First-principles data

SnOBr → SnBr + O (gas phase) was studied in CCSD(T)//ωB97X-D3(BJ) (remark: not checked against measurements), where its bond dissociation energy at 0 K equals 3.33 eV.
Within HSE06 on r2SCAN geometries, O on As's site at the As core of the 30° Shockley partial in GaAs in F-43m (Burgers vector 1/6⟨112⟩, line along ⟨110⟩, glide plane (111), core structure: glide set, with its core atoms paired along the line, one defect per 16.0 Å of line) (remark: not checked against measurements) is found to have an equilibrium charge state q at the dislocation core for EF = E_VBM + Eg/2 of -1 e, an equilibrium charge state q in the bulk for EF = E_VBM + Eg/2 of 1 e and a charge transition level ε(+1/-1) in the bulk, relative to the VBM of 0.96 eV.